Computed values

GGA-PBEsol gives P substituting for Al at the (211) twin boundary in θ-CuAl2 (one solute atom per 0.74 nm²) (remark: not checked against measurements; the solute relaxes over 1 Å off that site) a solute binding energy at the most stable site relative to a substitutional site in bulk CuAl2, negative if bound of -0.30 eV.